[CHGNet 0.3.0 (machine-learned potential)] L12 Mn3Ge (Pm-3m), -2.4% uniaxial strain along [001] (remark: without LO-TO splitting): highest-frequency Γ mode without LO–TO splitting = 162 cm^-1
[PET-MAD-S 1.6 (machine-learned potential)] W-Rh-Cu compound WRhCu2 (P4/mmm, No. 123) (remark: without LO-TO splitting): highest-frequency Γ mode without LO–TO splitting = 213 cm^-1